Calculated properties

Zn2CdS3 (I-4m2, No. 119) was studied in r2SCAN, where its CBM effective mass equals 0.18 m_0.
Within SevenNet-0 (machine-learned potential), La2Pd2PBiO2 (P4mm, No. 99) (remark: doubtful: it relaxed to a cell whose proportions differ from the given one's by over 8%; without LO-TO splitting) is found to have a highest Γ-point phonon frequency of 400 cm^-1.
Within r2SCAN, In3Al5Cu2Ag2 (Fmm2, No. 42) is found to have an average DOS within approximately ±0.4 eV of the Fermi level of 0.286 states/eV per atom, a frequency of the highest optical mode at Γ in the computed cell of 277.1 cm^-1 and a mixing energy relative to AgCuIn4 and AgCuAl4 in the P4/mmm structure of 57.50 meV atom⁻¹.
Within MEAM (force field), D022 Pd3V (+4.5% shear strain between [100] and [001]) is found to have an energy relative to the unstrained structure of 9.263 meV atom⁻¹ and a shear stress component of 4.582 GPa.
Within SevenNet-l3i5 (machine-learned potential), Hf2CN (I4_1/amd, No. 141) is found to have a cell volume per atom of 12.1 Å³/atom.
Within HSE06, CuNiRuTa (Pmmm, No. 47) is found to have a ΔE_f of -0.24 eV/atom.
Within PBEsol, TiVCN (R3m, No. 160) (remark: without LO-TO splitting) is found to have a highest Γ-point phonon frequency of 716 cm^-1.
VKBr6 (C2/m, No. 12) was studied in N12, where its CBM effective mass equals 2.35 m_0.
AuNa4HCl2 (P2/m, No. 10) was studied in MACE-MPA-0 (machine-learned potential), where its ΔE_f equals -0.98 eV/atom.
Within MACE-MPA-0 (machine-learned potential), B3AlP3As (Amm2) is found to have a cell volume per atom of 14.1 Å³/atom.
TiW2Si2C5 (P3m1, No. 156) was studied in PBEsol+DMFT, where its maximum PM-phase persistent d-shell moment equals 0.086 Bohr magnetons, its largest instantaneous d-shell moment m_inst equals 1.471 Bohr magnetons and its m*/m_band equals 1.025.
Within revTPSS, AlPdMg4 (I422, No. 97) is found to have an average DOS within approximately ±0.2 eV of the Fermi level of 0.322 states/eV per atom.